First-principles data

Crystal  Case  Theory  Remark  Result
α-cristobalite SiO2(101) with 4.9 Cl per nm²  etch step (*O)SiCl3 + Cl2(g) → *OCl + SiCl4(g) (Cl2 breaking the last Si-O back bond; once the site has reacted with 2 HCl), 1.63 nm² cell  transition-state theory on RPBE//r2SCAN+rVV10  r2SCAN+rVV10 missed its lab check on barriers; a lower path may exist; this method's largest rise lies between other states  base-10 logarithm of the reaction rate in s⁻¹ per unoccupied site, starting from the gaseous reactant at 1 Torr and 25 °C -40.0; base-10 logarithm of the reaction rate in s⁻¹ per unoccupied site, starting from the gaseous reactant at 1 Torr and 250 °C -21.9; base-10 logarithm of the reaction rate in s⁻¹ per unoccupied site, starting from the gaseous reactant at 1 Torr and 600 °C -12.1
clean Ge(111)-(2×2) with adatoms  reaction GeCl4(g) → GeCl3* + Cl* (dissociative adsorption; GeCl3 goes to the Ge rest atom and Cl to the Ge adatom) at an adatom and the nearest rest atom (bare Ge and bare Ge), surface cell area 1.66 nm²  transition-state theory on rev-vdW-DF2//r2SCAN+rVV10  r2SCAN+rVV10 missed its lab check on barriers; the saddle may be that of another motion  log₁₀ of the rate of crossing the barrier from the gas, per free site, in s⁻¹, at p = 1 Torr and T = 400 °C 4.4; log₁₀ of the rate of crossing the barrier from the gas, per free site, in s⁻¹, at p = 1 Torr and T = 500 °C 4.0